DFT results

[r2SCAN] a-Zr₆₇W₃₃ (remark: a learned potential made the glass; some cells are partly ordered): 300 K resistivity by the Kubo-Greenwood (KG) method = 142 μΩ·cm